[r2SCAN] ScPt₂Zn [Fm-3m]: theoretical VBM–CBM gap = 0.00 eV
[HSE06] InGaS2 [Cmc21]: theoretical VBM–CBM gap = 2.18 eV
[r2SCAN] Cs₂HgRu(CN)₆ [Fm-3m]: theoretical VBM–CBM gap = 4.43 eV
[an optimally tuned hybrid with spin-orbit coupling] NaLiMgSiTe₄ [Pc]: theoretical VBM–CBM gap = 3.13 eV
[HSE06] Li₇Pt₂Bi₃ [P-3m1]: theoretical VBM–CBM gap = 0.00 eV
[HSE06] Mg₆GeSe₈ [Fm-3m]: theoretical VBM–CBM gap = 0.78 eV
[r2SCAN] LiGe2SiP3 [Pmc21]: theoretical VBM–CBM gap = 1.40 eV
[evGW0] barium indium niobate [Fm-3m]: theoretical VBM–CBM gap = 5.75 eV
[HSE06] Cu₂SiTe₃ [Cc]: theoretical VBM–CBM gap = 0.87 eV
[HSE06] CsMg₄Ga₅Te₁₂ [P1]: theoretical VBM–CBM gap = 2.21 eV
[HSE06] Ca7Y8Mn8GeNb8O48 [P1]: theoretical VBM–CBM gap = 3.17 eV
[HSE06+D3] YAlTe₃ [Cmc2₁]: theoretical VBM–CBM gap = 1.50 eV